Simulation summary

A dilute Si impurity in cubic niobium(III) nitride was studied in r2SCAN (remark: it replaces Nb), where its solution energy referenced to the solute chemical potential at saturation equals 1.40 eV and its change in volume on solute incorporation equals -4.7 Å³ per solute atom.
Within r2SCAN, a dilute Ti impurity in θ-copper dialuminide [I4/mcm] (remark: it replaces Al) is found to have a solution energy referenced to the solute chemical potential at saturation of 1.33 eV and a change in volume on solute incorporation of 0.9 Å³ per solute atom.
Within r2SCAN, the (0001) surface of dititanium trisulfide [R-3] (outermost layer half a layer of Ti, subsurface 3 S) is found to have an electron work function of 3.61 eV.
The (001) surface of Rb<sub>2</sub>AgCl<sub>3</sub> (rubidium silver chloride) [Pnma] (outermost layer Rb, subsurface Cl, from the bulk band edges) was studied in HSE06, where its E<sub>vac</sub> − E<sub>VBM</sub> equals 6.12 eV.